Q: What does r²SCANh give for ordered Na0.5Li1.5O (Ibam)?
A: The volume is 9.4 Å³ per atom.

Task: estimate the DFT-PBE result for monoclinic Na3YCl6.
Answer: density 2.34 g/cm³, energy above competing phases 0 meV/atom and cohesive energy 3.65 eV/atom

Q: What does PBE with spin-orbit coupling, by independent particles and with the shift to HSE06's gap, where absorption reaches 1 per μm give for alpha-PbF2 (Pnma) (gap: HSE06, wavelength: 589, thickness: 500) (remark: by direct transitions alone, 0.32 eV above the indirect gap)?
A: The photon energy at which absorption reaches 1 per μm with spin-orbit coupling is 5.52 eV.

Q: What does DFT-r2SCAN give for ordered Na0.8Li0.2F (Immm)?
A: The volume is 11.3 Å³ per atom.

Task: estimate the DFT-r2SCAN result for Ca2MnGe2 (C2/m).
Answer: volume 22.5 Å³ per atom

Task: estimate the DFT-HSE06 result for YBO3 (Cmcm).
Answer: computed band gap 6.01 eV

Q: What does r²SCAN+D4 give for BiCl3 (R-3)?
A: The density is 4.13 g/cm³ and the energy above competing phases is 14 meV/atom.
When BiCl3 (phase not stated) is measured, the density is 4.7 g/cm³ (298 K).

Q: What does r²SCAN+rVV10 give for Cu2S (P4_2/mnm)?
A: The density is 6.02 g/cm³, the cohesive energy is 3.97 eV/atom and the states at Fermi level is 0.057 per eV per atom.
In the lab, Cu2S (chalcocite, orthorhombic) shows a density of 5.6 g/cm³. In the lab, Cu2S (phase not stated) shows a cohesive energy of 3.55 eV per atom (heats of formation).